## ZnAlSbTe (R3m)
r²SCAN+rVV10 results
density: 4.95 g/cm³
energy above competing phases: 9 meV/atom
cohesive energy: 3.06 eV/atom